First-principles data

- clean (111) surface of copper, reaction [C6H6N]* + HfCp(NMe2)3 → NMe2* + [C6H6N]Hf(C5H5)(NMe2)2 (HfCp(NMe2)3 = (cyclopentadienyl)tris(dimethylamido)hafnium) at a full inhibitor layer of aniline (bound by aniline → C6H6N* + ½ H2; 5.4 per nm²), less one molecule per cell,, A = 1.48 nm², P = 10 Pa: transition-state theory on optB88-vdW//r2SCAN+rVV10 (remark: not checked against measurements; a higher saddle may lie on the way; a surface atom is drawn up, over an unknown barrier; an inhibitor lifts off the surface, over an unknown barrier; from a constrained structure, not a true saddle; the true top may be higher; with estimated vibrations) log10[k(250 °C)/s⁻¹] for the adsorbed precursor state reacting -11.5
- clean (111) surface of platinum, reaction [C6H15O3Si]* + Hf(NMe2)4 → NMe2* + [C6H15O3Si]Hf(NMe2)3* (Hf(NMe2)4 = tetrakis(dimethylamido)hafnium) at a full inhibitor layer of trimethoxy(propyl)silane (bound by Si(nPr)(OMe)3 → SiC6H15O3* + ½ H2; 1.8 per nm²), A = 1.67 nm², P = 10 Pa: transition-state theory on rev-vdW-DF2//r2SCAN+rVV10 (remark: not checked against measurements; an unconfirmed saddle; with estimated vibrations) log10[k(250 °C)/s⁻¹] for the adsorbed precursor state reacting 0.9